Computed values

## MgCd2HgSe4 (Pmm2), +3% uniaxial strain along [010], other dimensions held
MACE-MPA-0 (machine-learned potential) results
elastic strain energy: 5.035 meV atom⁻¹
uniaxial stress σ (positive in tension): 1.783 GPa

## PbBi₆Te₁₀ (R3̄m, no. 166), -1.5% biaxial strain in the (0001) plane
GFN1-xTB (tight binding) results
elastic strain energy: 1.871 meV atom⁻¹
⟨σ∥⟩ (tension positive): -0.663 GPa

## LiMnAsO₄ (I4̄, no. 82), -1.6% uniaxial strain along [001]
PET-OMat-S (machine-learned potential) results
elastic strain energy: 0.209 meV atom⁻¹
uniaxial stress σ (positive in tension): -0.280 GPa

## CSi₂N₄ (P2₁/m, no. 11), +2% uniaxial strain along [010], other dimensions held
GFN1-xTB (tight binding) results
elastic strain energy: 4.855 meV atom⁻¹
uniaxial stress σ (positive in tension): 8.128 GPa

## Ga5AlN6 (Cm), -3% biaxial strain in the (001) plane
PET-OMAD-S+D3(BJ) (machine-learned potential) results
elastic strain energy: 22.69 meV atom⁻¹
⟨σ∥⟩ (tension positive): -11.43 GPa

## rock-salt ScN (Fm3̄m, no. 225), +3.38% shear strain between [110] and [001]
PET-OMat-S (machine-learned potential) results
elastic strain energy: 6.645 meV atom⁻¹
σ_shear: 5.472 GPa

## Si₄C₃Ge (Amm2, no. 38), -2% uniaxial strain along [001]
PET-OMat-S (machine-learned potential) results
elastic strain energy: 3.304 meV atom⁻¹
uniaxial stress σ (positive in tension): -4.111 GPa

## TiGeSi₂O₈ (Immm, no. 71), +2% biaxial strain in the (100) plane
MACE-MPA-0 (machine-learned potential) results
elastic strain energy: 8.939 meV atom⁻¹
⟨σ∥⟩ (tension positive): 7.520 GPa

## Sr3TiRu2O9 (Cmmm), +1.5% uniaxial strain along [100]
SevenNet-0 (machine-learned potential) results
elastic strain energy: 1.457 meV atom⁻¹
uniaxial stress σ (positive in tension): 2.503 GPa

## Cr2O3 (R-3c), +2% biaxial strain in the (10-10) plane
MACE-MPA-0 (machine-learned potential) results
elastic strain energy: 8.115 meV atom⁻¹
⟨σ∥⟩ (tension positive): 6.206 GPa

## Si₆Ge₅Sn (P3m1, no. 156), -1% uniaxial strain along [0001]
PET-OMat-S (machine-learned potential) results
elastic strain energy: 0.990 meV atom⁻¹
uniaxial stress σ (positive in tension): -1.377 GPa

## HfTiO4 (P2/c), -1% uniaxial strain along [001]
DFT-PBE results
elastic strain energy: 0.915 meV atom⁻¹
uniaxial stress σ (positive in tension): -2.375 GPa